r²SCAN predicts that the point defect Ir_Zn in B4 ZnO (remark: the spin is unsure) has an on-site magnetic moment of Ir in the 0 charge state, integrated over the PAW sphere of 1.92 μB.